Computed values

## HfMoS4 in P-6m2
PBE+D3(BJ) results
remark: doubtful
electronic density of states near the Fermi level (within about 0.2 eV): 0.138 states/eV per atom

## fcc metallic silver, uniaxially strained by +1.5% along [110]
DFT (PBE) results
electronic density of states near the Fermi level (within about 0.2 eV): 0.264 states/eV per atom
average Fermi velocity: 14.19 10⁵ m/s

## TiBiFe2O6 in R3
DFT (PBE) results
electronic density of states near the Fermi level (within about 0.2 eV): 0.752 states/eV per atom
spin polarisation near the Fermi level: 20.72 %
maximum local spin moment: 3.354 μ_B

## HfV2O6 in C222, non-spin-polarized
DFT (PBE) results
electronic density of states near the Fermi level (within about 0.2 eV): 0.697 states/eV per atom
total energy referenced to the ferromagnetically initialised calculation: 116.8 meV per V atom